Cd2HgTe3 (cadmium mercury telluride) in P3m1, #156, point defect Se_Te (next to 3 Cd and 1 Hg), 1 of 12 replaced; r²SCAN; lattice constant a: 4.621 Å; lattice constant c: 11.29 Å; mean distance from the doped site to its 4 nearest neighbours: 2.707 Å; change in volume per atom: -1.563 %
BaZrO3 in I4/mcm; r²SCAN; lattice constant a: 5.945 Å; lattice constant c: 8.412 Å